Calculated properties

[PBEsol] Ruddlesden-Popper Sr₄Ti₃O₁₀ with 4 Sr replaced by Ba per 2 formula units, lowest arrangement found, stress-free, space group Fmm2, the ideal Ruddlesden-Popper cell's axes a ≤ b (remark: the same calculation in r2SCAN+rVV10 missed its lab check; functionals disagree on whether it's polar; the cell is polar, so this may be a frozen ferroelectric's response): soft-mode frequency along a = 75 cm-1, soft-mode frequency along b = 75 cm-1, soft-mode frequency along c = 128 cm-1, soft-mode share of the ionic permittivity along a = 0.20, soft-mode share of the ionic permittivity along b = 0.20, soft-mode share of the ionic permittivity along c = 0.12
[RPBE] Cu-doped Σ5 (310)[001] symmetric tilt grain boundary of bcc W, one solute atom per 0.79 nm² (remark: only its sign in r2SCAN was checked against measurements): Rice-Wang change in the work of separation per solute atom (negative if embrittling) (solute at its most stable site on either fracture surface) = -1.49 eV
[LAK on r²SCAN geometries] amorphous In-Zn-O with In:Zn = 2:1, O atom (bonded to 1 In and 3 Zn; 3.18 Å from the defect) at interstitial H (charge -1; as a hydroxyl; nearest metals Zn at 2.3 Å, In at 2.5 Å, In at 2.7 Å, In at 2.8 Å and In at 2.9 Å) (remark: such values missed their lab check; a learned potential made the glass; it may ionize in a larger cell; metals trap two of the electrons, and in HSE06 such forms are almost never as stable as charge +1): quadrupole coupling C_Q of ¹⁷O = -2.29 MHz
[r2SCAN] cubic In₂O₃, As atom occupying an O lattice site, net spin 0 μB at charge +3 and 1 μB at charge +2, in a metastable form at charge +3 (remark: it has rearranged away from the named sites; a lower electronic state was found; one charge is never the lowest (negative U); one vibration describes it poorly; from an extrapolated curve; such barriers missed their lab check, and real ones can be far lower): classical capture barrier from the configuration-coordinate curves (electron capture at charge +3) = 0.46 eV, Marcus capture barrier (electron capture at charge +3) = 0.22 eV
[RPBE ΔSCF on r²SCAN+rVV10 geometries] bare Ru(0001), C atom (bonded to H and 2 C, and to 2 Ru of the surface) of intact adsorbed ZrCp(NMe2)3, coverage 0.99 per nm² (remark: not checked against measurements; partly dissociated, with a bond stretched by over 18%): core-level C 1s binding-energy shift (relative to C bonded to H, 2 C and Zr in gaseous ZrCp(NMe2)3, after adding the adsorbate-free surface's work function) = -0.48 eV
[HSE06 on r²SCAN geometries] amorphous In-Ga-Zn oxide (In:Ga:Zn = 3:2:1), Ga atom (bonded to 5 O; 3.53 Å from the defect) at an O vacancy holding two H (charge 0; as two H on metals; the missing O was bonded to 2 In and 2 Ga; nearest metals Ga at 1.6 Å, Ga at 1.9 Å, In at 2.9 Å, In at 3.4 Å and In at 3.5 Å) (remark: such values missed their lab check; a learned potential made the glass; includes a lasting rearrangement of the glass): quadrupole coupling C_Q of ⁷¹Ga = 9.2 MHz
[transition-state theory on r²SCAN+rVV10] a-TiSi₂O₆, one NO molecule, at one cell's bottleneck, in a ring of 3 Ti, 3 Si and 6 O atoms, centred 2.16 Å from the nearest atom of the undisturbed glass, closest contact N to O 2.32 Å (remark: not checked against measurements; a learned potential made the glass; the search can miss sites where the gas takes an electron or reacts; may hold only below about 10^5 Pa; uncertain by an order of magnitude or more; a real film may be far more permeable): log10 of the permeability in mol/(m s Pa) (that cell's, dilute gas, 25 °C) = -28.1
[PBE0-D3(BJ)/SMD//B3LYP-D4 with no outer waters] the aqueous conversion of [Hf(C6H4O2)2(OH)(H2O)2]⁻ (pentagonal bipyramidal, singlet, ligand bound by 4 phenolic O) to [Hf(C6H4O2)2(OH)(H2O)]⁻ (octahedral, singlet, ligand bound by 4 phenolic O), balanced by liquid water; ligand, in any protonation state: catecholate (remark: not checked against measurements): standard Gibbs energy change at 25 °C = -6.1 kJ/mol